First-principles data

- monoclinic hafnia (space group P2<sub>1</sub>/c), C<sub>O</sub>-Sc<sub>Hf</sub> pair, charge +2, spin 1/2, on the O site with 3 Hf at a mean 2.08 Å, about C1 symmetry, nucleus: Hf with 6 O at 2.07 to 2.20 Å and 1 C at 2.29 Å, 2.29 Å from the atom with the most spin: HSE (remark: the isotropic part lacks core polarization) ¹⁷⁷Hf HFC principal value A<sub>ii</sub> (lowest in magnitude) 23.0 MHz, intermediate-magnitude principal value of the ¹⁷⁷Hf hyperfine tensor 28.9 MHz, ¹⁷⁷Hf principal hyperfine coupling constant (largest in magnitude) 61.6 MHz
- corundum (aluminum oxide), Hf<sub>Al</sub>-Zn<sub>Al</sub> pair, charge -1, spin 1/2, about C1 symmetry, nucleus: Hf with 6 O at 1.96 to 2.20 Å, part of the defect and with the most spin: HSE (remark: hardly checked against measurements for such a metal; the orbital term is left out, and may be large; the isotropic part lacks core polarization) ¹⁷⁷Hf HFC principal value A<sub>ii</sub> (lowest in magnitude) -66.7 MHz, intermediate-magnitude principal value of the ¹⁷⁷Hf hyperfine tensor -73.1 MHz, ¹⁷⁷Hf principal hyperfine coupling constant (largest in magnitude) -129 MHz